DFT results

compound	symmetry	theory	elastic modulus C44 [GPa]	VRH Poisson's ratio	polycrystalline longitudinal sound velocity [km/s]	shear sound speed (polycrystalline) [km/s]	Θ_D (elastic) [K]
Ti-Co-Ir-Al compound TiCoIrAl	P4222	MACE-MPA-0 (machine-learned potential)	108.7	0.352	5.386	2.576	361.3